DFT results

| compound | symmetry | system | theory | remark | result |
|---|---|---|---|---|---|
| bare NiSi(010), in the setting Pnma, whose b is the shortest axis | - | surface Ni atom (bonded to 4 Si, and to Al of the adsorbate; 0.1 Å below the adsorbate-free surface's top heavy atom) beside reacted AlMe2(OiPr) (split into C4H10AlO (on Ni and Si) and CH3 (on Si)), coverage 0.44 per nm² | r2SCAN+rVV10 | the thin slab distorts; the surface is metastable, as it has a lower form; other products may be lower | shortest bond length Ni-Si 2.23 Å; longest bond length Ni-Si 2.34 Å; bond length Ni-Al (to the adsorbate) 2.43 Å |
| NH<sub>2</sub>/Ru(10-11) | - | cell cross-section 0.93 nm^2 | rev-vdW-DF2 | - | work function (9.7 per nm²) 2.50 eV; mean Bader charge per adsorbate (9.7 per nm²) -0.39 e; work function (10.8 per nm²) 2.40 eV; mean Bader charge per adsorbate (10.8 per nm²) -0.39 e; work function (11.9 per nm²) 2.73 eV; mean Bader charge per adsorbate (11.9 per nm²) -0.38 e |
| layer of atomic chlorine adsorbed on silicon-terminated TiSi(210) (cell axes ordered b < c < a) | - | cell cross-section 0.97 nm^2 | rev-vdW-DF2 | not checked against measurements; at best metastable in rev-vdW-DF2 | mean formation energy per adsorbate (12.3 per nm², against Cl2(g)) -1.54 eV |
| amorphous Zn2SiO4 | - | reaction Zn-O + H2O → Zn-OH + H-O of one molecule with one Zn-O bond, at one 1.88 Å bond picked for a low transition state, with the attacked Zn bonded to 5 O, and the leaving O to 1 Si and 1 Zn at an angle of 145° to the bond | PBE0-D3(BJ) on r2SCAN+rVV10 geometries | a learned potential made the glass | calculated gap of the cell at Γ (before the molecule comes) 4.85 eV |
| ethanol/Al(111) adsorption system with a clean substrate surface | - | intact molecule, surface coverage 0.91 nm^-2 | vdW-DF2 | the same calculation in r2SCAN+rVV10 missed its lab check | adsorption energy (negative if bound) -0.41 eV |
| RuF3 adsorbed on Al-terminated RuAl(100) precovered with 11.2 F per nm² | - | 1.07 nm² cell | rev-vdW-DF2 | this method missed its lab check on clean surfaces; the surface itself rearranges; the layer rearranges into a higher form than its reference, and a lower one may exist; an adsorbed state may be short-lived | change in adsorption energy from the clean surface (positive if weaker) 2.79 eV |
| encounter complex for gas-phase formation of Zr(N(CH<sub>3</sub>)<sub>2</sub>)F<sub>3</sub> and SiH<sub>3</sub>F from ZrF<sub>4</sub> and SiH<sub>3</sub>N(CH<sub>3</sub>)<sub>2</sub> by ligand exchange | - | S = 0 | r2SCAN-D4//ωB97X-D3(BJ) | not checked against measurements | enthalpy at 298 K relative to the separated reactants -82.3 kJ/mol |
| a-In–Ga–Zn–O with cation ratio In:Ga:Zn = 4:1:1 | - | O atom (bonded to 3 In and 1 Zn; 2.54 Å from the defect) at an O vacancy (charge 0; the missing O was bonded to 4 In; nearest metals In at 1.6 Å, In at 2.0 Å, In at 2.2 Å, In at 2.6 Å and Ga at 3.7 Å) | DFT-r2SCAN | such values missed their lab check; a learned potential made the glass; it may ionize in a larger cell | quadrupole coupling C_Q of ¹⁷O -1.90 MHz; field-gradient asymmetry η 0.59 |
| monoclinic ZrO<sub>2</sub> | - | interstitial O (O<sub>i</sub>), charge +1, spin 1/2, about C1 symmetry, nucleus: O with 3 Zr at 2.07 to 2.15 Å and 1 O at 2.24 Å, 2.24 Å from the atom with the most spin | DD-PBE0 on HSE06 geometries | this charge is never the stable one | isotropic ¹⁷O hyperfine coupling a -26.5 MHz; axial ¹⁷O hyperfine coupling b (A∥ = a + 2b) -28.5 MHz; quadrupole coupling eQVzz/h of ¹⁷O -1.79 MHz; net spin on the atom (in its Voronoi cell) 0.169 electrons |
| surface obtained from bare amorphous InGaZnO<sub>4</sub> by removing 6.0 O per nm² and filling the vacated sites with S | - | 1.16 nm^2 surface supercell | r2SCAN+rVV10 | a rebuilt layer, which a real surface needn't reach; from a provisional projection; one patch of a glass that a learned potential made | mean ICOHP of the intact back bonds to O before the modification (surface Zn bonded to 1 S of the added atoms) -1.67 eV; mean ICOHP of the intact back bonds to O after the modification (surface Zn bonded to 1 S of the added atoms) -1.86 eV |
| Pca21 HfO<sub>2</sub>(001) capacitor with LaO-terminated LaNiO<sub>3</sub>(001) electrodes under short-circuit boundary conditions | - | 8 cation planes thick, cubic perovskite LaNiO3 strained to fit the film, abrupt single-domain model, polarization counted from cubic fluorite | r2SCAN+rVV10 | the same calculation in HSE06 missed its lab check; the electrode is strained by up to 6.6%; an electrode reconstructed | electron barrier (interface that the polarization points away from) 3.28 eV; electron barrier (interface that the polarization points toward) 2.97 eV; hole barrier (interface that the polarization points away from) 1.64 eV; hole barrier (interface that the polarization points toward) 1.95 eV |
| Ru(0001) (bare) versus SiOCH, represented by methylated amorphous SiO<sub>2</sub> with 2.8 Si–CH<sub>3</sub> and 1.4 OH per nm² | - | initial uptake of dicarbonyl(cyclopentadienyl)cobalt with no inhibitor, P<sub>prec</sub> = 10 Pa | transition-state theory on rev-vdW-DF2//r2SCAN+rVV10 (no better than guessing on published processes) | this method missed its lab check on sticking probabilities; first steps on ideal surfaces, not a film's selectivity; one patch of a glass that a learned potential made; the slab may have a lower form; this approach missed its lab check on selectivity; uptake on Ru(0001) may be too high | log10 of the uptake rate on Ru(0001) over that on SiOCH (150 °C) 18.3; log10 of the uptake rate on Ru(0001) over that on SiOCH (250 °C) 15.6; log10 of the uptake rate on Ru(0001) over that on SiOCH (350 °C) 13.8 |
| bare Mo(110) surface | - | inhibitor layer of FC6H4NH2 (bound by FC6H4NH2 → C6H5NF* + ½ H2), simulation cell cross-section 1.54 nm² | rev-vdW-DF2//r2SCAN+rVV10 | r2SCAN+rVV10 missed its lab check on layers' densities and losses; the full layer is bonded otherwise than a lone molecule | reaction energy per added molecule (from 2 to 2.6 per nm²) -1.68 eV; reaction energy per added molecule (from 2.6 to 3.3 per nm²) -0.16 eV |
| the gas-phase dissociative ionization e⁻ + CO2 → CO + O⁺ + 2 e⁻ | - | - | r2SCAN-D4//ωB97X-D3(BJ) | not checked against measurements | thermochemical threshold energy at 0 K 19.54 eV |
| dissociative electron attachment to gas-phase RhOCl2 yielding O⁻ and RhCl2 | - | - | ωB97M-V//ωB97X-D3(BJ) | not checked against measurements; unsure, as CCSD(T) disagrees | thermochemical threshold energy at 0 K 1.65 eV |
| non-crystalline In-Zn oxide of metal composition In:Zn = 2:1 | - | O atom (bonded to 2 In and 1 Zn; to 2 In and 2 Zn without the defect; 2.41 Å from the defect) at an O vacancy (charge +2; the missing O was bonded to 3 In and 1 Zn; nearest metals In at 2.1 Å, In at 2.2 Å, Zn at 2.3 Å, In at 2.7 Å and Zn at 3.2 Å) | DFT-r2SCAN | not checked against measurements; a learned potential made the glass; includes a lasting rearrangement of the glass; without the cell's charged background, about 0.2 eV higher per unit of positive charge; with the core hole its sign may differ | initial-state O 1s binding-energy shift (relative to its element's mean in the defect-free film) 0.05 eV; initial-state O 1s binding-energy shift (relative to the same atom without the defect) 0.20 eV |
| 4H-SiC | - | C vacancy (VC), quasi-cubic (k) C site, total magnetic moment 1 μB for q = +1 and 0 μB for q = 0, metastable configuration for q = 0 | r2SCAN + one-dimensional multiphonon theory with HSE06 coupling | a lower electronic state was found; other routes probably dominate; such values missed their lab check badly, and real capture can be far faster | direct multiphonon capture cross-section at 300 K (electron capture at charge +1) 5.2e-17 cm² |
| a-In–Ga–Zn–O with cation ratio In:Ga:Zn = 1:1:2 | - | O atom (bonded to 1 In and 3 Zn at 1.93 to 2.11 Å), quenched sample no. 6, free of defects | LAK on r2SCAN geometries | such values missed their lab check; a learned potential made the glass | quadrupole coupling C_Q of ¹⁷O -2.53 MHz |
| quartz (SiO<sub>2</sub>) | P3<sub>2</sub>21 | Mg-for-Si substitution next to a N-for-O substitution (MgSi–NO), charge +1, spin 1, about C1 symmetry, nucleus: O with 2 Si at 1.59 to 1.63 Å, 2.79 Å from the atom with the most spin | r2SCAN on HSE06 geometries | - | quadrupole coupling eQVzz/h of ¹⁷O -5.46 MHz; net spin on the atom (in its Voronoi cell) 0.025 electrons |
| free-standing HfO<sub>2</sub> slab (parent phase: polar orthorhombic Pca21, orientation: (001), cation layers: 6) | - | slab at -1.5% equibiaxial strain, polar axis along [001], coverage of 1 OH⁻ (positive face) and 1 H⁺ (negative face) per 25 Å² | r2SCAN+rVV10 | not checked against measurements | surface energy (mean of both faces, relative to the equally strained crystal and free H2O at 0 K) 1.58 J/m²; energy relative to the bulk monoclinic (P21/c) phase without strain and free H2O at 0 K 487.2 meV per cation; energy of the equally strained crystal that it was cut from relative to the bulk monoclinic (P21/c) phase without strain 69.4 meV per cation |
| gas-phase dissociative ionization e⁻ + HfCp2H2 → HfCp2H + H⁺ + 2 e⁻ | - | - | PBE0-D3(BJ)//ωB97X-D3(BJ) | not checked against measurements | thermochemical threshold energy at 0 K 16.64 eV |
| polar orthorhombic (Pca21) ZrO2 with Y on 6.25% of the cation sites, compensating vacancies on 1.56% of the O sites and uncompensated vacancies on 1.56% of the O sites | - | stress-free, one quasi-random Zr30Y2O62 cell | DFT-PBEsol | not checked against measurements | mean static permittivity (at fixed strain) 27.4; mean optical permittivity 5.68; static permittivity along the long axis a (at fixed strain) 22.6; static permittivity along b (at fixed strain) 28.6; static permittivity along the polar axis c (at fixed strain) 30.8 |
| fifth intermediate in the aqueous cleavage of the Si-Si bond of Si(NH2)3-SiH3 (a cluster model of silicon-rich nitride) by HF | - | 3 further explicit waters, etchant at 1 mol/L, associative path; at this point: with the bond broken and a new group on the center | ωB97M-V/SMD//B3LYP-D4 | - | intrinsic atomic orbital charge on the central Si 1.84 e; intrinsic atomic orbital charge on the leaving Si -0.30 e |
| cubic TaC | Fm-3m | N hopping between interstitial positions | RPBE on rescaled r2SCAN geometries | not checked against measurements | migration barrier for diffusion in three dimensions (without zero-point energy) 1.04 eV; migration barrier for diffusion in three dimensions (with zero-point energy from r2SCAN) 0.99 eV |
| [Si(C<sub>6</sub>H<sub>4</sub>NO<sub>2</sub>)(OH)<sub>4</sub>]⁻ anion in water | - | octahedral, singlet, ligand bound by 1 carboxyl O and 1 ring N; ligand, in any protonation state: picolinate | B3LYP-D4/C-PCM with no outer waters | - | O-H bond length of the most positive H 0.966 Å; zero-point energy 396.0 kJ/mol; coordination number of Si 6 |
| rock-salt MgO with 4 Be for Mg in 16 formula units | - | one quasi-random cell, (111) film clamped to the lattice of VN, space group P1 | DFT (LDA) | not checked against measurements; for one orientation of the dopants | strain energy relative to the stress-free cell 12.1 meV per formula unit; mean in-plane stress (positive if tensile) -5.2 GPa; imposed biaxial strain (positive if tensile) -1.90 % |
| 2×1-reconstructed Si(100) with both atoms of each dimer terminated by one Cl apiece | - | reaction Mo(CO)6 → Mo(CO)5* + CO, at a gas pressure of 10 Pa, in a 1.18 nm² simulation cell | transition-state theory on optB88-vdW//r2SCAN+rVV10 | r2SCAN+rVV10 missed its lab check on sticking probabilities | log10 of the net rate per site in s⁻¹, ignoring competing reactions (150 °C) -12.2; log10 of the net rate per site in s⁻¹, ignoring competing reactions (250 °C) -9.7; log10 of the net rate per site in s⁻¹, ignoring competing reactions (350 °C) -7.9; log10 of the net rate per site in s⁻¹, ignoring competing reactions (450 °C) -6.6 |
| bare Pt(111) surface | - | reaction [C2H5O]* + Ru(tmm)(CO)3 → [C2H5O]Ru(tmm)(CO)2* + CO (Ru(tmm)(CO)3 = tricarbonyl(trimethylenemethane)ruthenium) at a full inhibitor layer of ethanol (bound by EtOH → C2H5O* + ½ H2; 4.2 per nm²), less one molecule per cell,, simulation cell cross-section 1.67 nm² | r2SCAN+rVV10 | - | Bader charge of the reacting O atom at the transition state -1.17 e; Bader charge of the reacting Ru atom at the transition state 0.94 e; Bader charge of the reacting C atom at the transition state 1.17 e |
| non-crystalline In-Ga oxide of metal composition In:Ga = 3:1 | - | O atom (neighbours Ga at 1.82 Å (which has 4 O), In at 2.06 Å (5 O), In at 2.22 Å (6 O)), melt-quench model no. 4, without defects, 1 eV smearing, energy calibration from the experimental ZnO peak position | r2SCAN with a full core hole | not checked against measurements; a learned potential made the glass | peak cross-section of the O K-edge absorption (1st of 5 peaks) 1.04 Mb; peak cross-section of the O K-edge absorption (2nd of 5 peaks) 0.67 Mb; peak cross-section of the O K-edge absorption (3rd of 5 peaks) 0.61 Mb; peak cross-section of the O K-edge absorption (4th of 5 peaks) 0.59 Mb; peak cross-section of the O K-edge absorption (5th of 5 peaks) 0.44 Mb |
| the gas-phase reaction SnMe2(NH2)2 → SnMe2(NH2) + NH2 | - | - | a collision-limit estimate on CCSD(T)//PBE0-D3(BJ) | not checked against measurements | log10 of an upper bound on the high-pressure rate constant in s⁻¹ (200 °C) -16.7; log10 of an upper bound on the high-pressure rate constant in s⁻¹ (300 °C) -10.6; log10 of an upper bound on the high-pressure rate constant in s⁻¹ (400 °C) -6.3 |
| amorphous In-Ga-Zn oxide (In:Ga:Zn = 3:1:2) | - | O atom (bonded to 3 In and 1 Zn; 3.77 Å from the defect) at interstitial H (charge -1; as H on metal; nearest metals Zn at 1.8 Å, In at 1.9 Å, Zn at 2.5 Å, In at 2.7 Å and Ga at 3.3 Å) | DFT-r2SCAN | such values missed their lab check; a learned potential made the glass; usually not the lowest form at this charge; includes a lasting rearrangement of the glass | quadrupole coupling C_Q of ¹⁷O 2.46 MHz; field-gradient asymmetry η 0.24 |
| Cu(111)/Si-terminated 3C-SiC(111) coincidence interface containing C | - | one impurity atom per 0.72 nm², near-coincidence match of 13:9 surface cells, in-plane rotation 13.9°, misfit accommodated by straining SiC -1.4% and -1.4% | DFT-PBEsol | not checked against measurements; an idealized interface, with no sites tried inside the SiC | segregation energy from an interstitial site in bulk Cu (negative if bound) (most stable site) -0.27 eV |